DFT results

Calculations on aqueous [Si(C6H4O2)3]²⁻ (octahedral, singlet, ligand bound by 6 phenolic O; ligand, in any protonation state: catecholate) with ωB97M-V/SMD//B3LYP-D4 with no outer waters yield a Wiberg bond order from Si to the ligand's phenolic O of 0.51.

With r2SCAN+rVV10, we obtain for a surface O atom (bonded to 2 Ga, and to Hf of the adsorbate; 1.6 Å below the adsorbate-free surface's top heavy atom) beside the adsorbed product of the step O-H* + Hf(NEtMe)4 → O-Hf(NEtMe)3* + HNEtMe on hydroxylated β-Ga2O3(010) surface with 5.8 terminal and 5.8 bridging OH groups per nm² (coverage = 0.73/nm2) (remark: the product may have lower forms) a shortest O-Ga bond distance of 1.84 Å, a largest bond length d(O–Ga) of 1.91 Å and a d(O–Hf_ads) of 2.26 Å.

With rev-vdW-DF2, we obtain for an atomic chlorine overlayer on ZrSi2(021) (Si termination, c < a < b) (cell cross-section 0.92 nm^2) (remark: the surface itself rearranges; at best metastable in rev-vdW-DF2; may be far too high, as forms that rebuild the surface were set aside) a Φ at 12.0 adsorbates per nm² of 5.13 eV and an adsorbate Bader charge, averaged over the adlayer, at 12.0 adsorbates/nm² of -0.69 e.

Calculations on gaseous HfI2⁻ (doublet, anion of: hafnium diiodide) with ωB97X-D3(BJ) yield a vibrational zero-point energy of 0.025 eV.